crystal; system; functional; remark; minimum non-bonding separation of adsorbate Cl from surface Hf [Å]; largest change in Ge–Cl bond distance upon adsorption [Å]
adsorbed GeCl4 on a fluorinated monoclinic HfO2 (-111) surface carrying 18.3 F atoms per nm²; molecularly adsorbed at 0.76 per nm²; r2SCAN+rVV10; the surface is metastable, as it has a lower form; 3.75; 0.020